Calculated properties

According to CCSD(T)//ωB97X-D3(BJ), H⁻ formation via the gas-phase ion-pair process WH + e → H⁻ + W⁺ + e (remark: not checked against measurements; includes a large, rough spin-orbit shift) has a thermochemical threshold at 0 K of 9.72 eV.
According to B2GP-PLYP-D3(BJ)//ωB97X-D3(BJ), the gas-phase dissociative electron attachment e⁻ + MoOCl(NEtMe) → MoOCl⁻ + NEtMe (remark: not checked against measurements; a ground state's spin is unsure) has a thermochemical threshold at 0 K of 2.06 eV.
According to ωB97M-V//ωB97X-D3(BJ), the process CrO2H2(g) + e⁻ → Cr(O)H2(g) + O⁺(g) + 2e⁻ (remark: not checked against measurements; unsure, as CCSD(T) disagrees; the double hybrid and the other functionals disagree) has a thermochemical threshold at 0 K of 18.22 eV.
According to ωB97M-V//ωB97X-D3(BJ), the gas-phase ion-pair formation e⁻ + Rh(EtCp)(cod) → Rh(cod)⁺ + EtCp⁻ + e⁻ (cod: 1,5-cyclooctadiene) (remark: not checked against measurements) has a thermochemical threshold at 0 K of 8.24 eV.
According to CCSD(T)//ωB97X-D3(BJ), the gas-phase dissociative ionization e⁻ + PtF4 → PtF3 + F⁺ + 2 e⁻ (remark: not checked against measurements) has a thermochemical threshold at 0 K of 20.26 eV.
According to B2GP-PLYP-D3(BJ)//ωB97X-D3(BJ), the gas-phase dissociative ionization e⁻ + Ti(NMe2)2(OH)2 → Ti(NMe2)(OH)2 + NMe2⁺ + 2 e⁻ (remark: not checked against measurements; a ground state's spin is unsure; the ion is taken intact, though it has a lower isomer) has a thermochemical threshold at 0 K of 12.05 eV.
According to B2GP-PLYP-D3(BJ)//ωB97X-D3(BJ), the gas-phase dissociative ionization e⁻ + GaMeF2 → GaMeF + F⁺ + 2 e⁻ (remark: not checked against measurements) has a thermochemical threshold at 0 K of 22.87 eV.
At the B2GP-PLYP-D3(BJ)//ωB97X-D3(BJ) level, the gas-phase dissociative electron attachment e⁻ + Si(nPr)Cl → SiCl + nPr⁻ (remark: not checked against measurements) shows a thermochemical threshold at 0 K of 3.04 eV.
At the B2GP-PLYP-D3(BJ)//ωB97X-D3(BJ) level, the gas-phase dissociative electron attachment e⁻ + PdCp(allyl) → Pd(allyl)⁻ (rearranged) + Cp (remark: not checked against measurements) shows a thermochemical threshold at 0 K of 2.41 eV.
According to ωB97M-V//ωB97X-D3(BJ), the gas-phase dissociative electron attachment e⁻ + TaOF3 → TaOF2 + F⁻ (remark: not checked against measurements) has a thermochemical threshold at 0 K of 3.20 eV.
At the PBE0-D3(BJ)//ωB97X-D3(BJ) level, the reaction Ta(SiH3)Cl4(g) + e⁻ → TaCl4(g) + SiH3⁺(g) + 2e⁻ (remark: not checked against measurements) shows a thermochemical threshold at 0 K of 10.11 eV.
According to ωB97M-V//ωB97X-D3(BJ), the gas-phase dissociative electron attachment e⁻ + Zr(MeCp)2(OMe) → Zr(MeCp)2⁻ + OCH3 (remark: not checked against measurements) has a thermochemical threshold at 0 K of 4.55 eV.
At the PBE0-D3(BJ)//ωB97X-D3(BJ) level, the gas-phase dipolar dissociation e⁻ + TaCl5(OH2) → TaCl5⁻ + H2O⁺ + e⁻ (remark: not checked against measurements) shows a thermochemical threshold at 0 K of 10.59 eV.
According to CCSD(T)//ωB97X-D3(BJ), gas-phase negative ion formation via e⁻ + IrHF2 → IrHF⁻ + F (remark: not checked against measurements) has a thermochemical threshold at 0 K of 2.12 eV.
According to CCSD(T)//ωB97X-D3(BJ), the electron-induced dipolar dissociation of gaseous PtOCl into Cl⁻ and PtO⁺ (remark: not checked against measurements; some of this molecule's thresholds have a large triples correction; a ground state's spin is unsure) has a thermochemical threshold at 0 K of 9.70 eV.
At the B2GP-PLYP-D3(BJ)//ωB97X-D3(BJ) level, the gas-phase ion-pair formation e⁻ + ScCl3(NHMe2) → ScCl2(NHMe2)⁺ + Cl⁻ + e⁻ (remark: not checked against measurements) shows a thermochemical threshold at 0 K of 7.86 eV.
At the ωB97M-V//ωB97X-D3(BJ) level, the electron-induced dipolar dissociation of gaseous FeI2(CO)2 into I⁻ and FeI(CO)2⁺ (remark: not checked against measurements; a ground state's spin is unsure) shows a thermochemical threshold at 0 K of 6.84 eV.
At the PBE0-D3(BJ)//ωB97X-D3(BJ) level, electron-impact cracking of Pt(PF3)4 gas to Pt(PF3)3⁺ + PF3 + 2e⁻ (remark: not checked against measurements) shows a thermochemical threshold at 0 K of 9.69 eV.
According to r²SCAN-D4//ωB97X-D3(BJ), the gas-phase dissociative electron attachment e⁻ + MoO2(OEt) → MoO(OEt) + O⁻ (remark: not checked against measurements) has a thermochemical threshold at 0 K of 5.07 eV.
At the B2GP-PLYP-D3(BJ)//ωB97X-D3(BJ) level, the gas-phase ion-pair formation e⁻ + RuCp(CO) → Ru(CO)⁺ + Cp⁻ + e⁻ (remark: not checked against measurements) shows a thermochemical threshold at 0 K of 9.59 eV.
At the PBE0-D3(BJ)//ωB97X-D3(BJ) level, the gas-phase ion-pair formation e⁻ + VO(OMe)3 → VO(OMe)2⁻ + OCH3⁺ (rearranged) + e⁻ (remark: not checked against measurements) shows a thermochemical threshold at 0 K of 9.63 eV.
According to PBE0-D3(BJ)//ωB97X-D3(BJ), the gas-phase dissociative electron attachment e⁻ + SiF(OMe)2 → SiF(OMe)⁻ + OCH3 (remark: not checked against measurements) has a thermochemical threshold at 0 K of 2.64 eV.
At the ωB97M-V//ωB97X-D3(BJ) level, the gas-phase dissociative ionization e⁻ + BMe(OH)2 → BMe(OH) + OH⁺ + 2 e⁻ (remark: not checked against measurements) shows a thermochemical threshold at 0 K of 19.33 eV.
According to B2GP-PLYP-D3(BJ)//ωB97X-D3(BJ), the gas-phase dissociative ionization e⁻ + PhPO3H2 → Ph + PO(OH)2⁺ + 2 e⁻ (parent molecule: phenylphosphonic acid) (remark: not checked against measurements) has a thermochemical threshold at 0 K of 12.42 eV.